[LDA] In3Al3P3Sb2As in P31m, no. 157: ΔH_mix relative to InAlPAs (P3m1) and InAlPSb (P3m1) = 1.230 meV/atom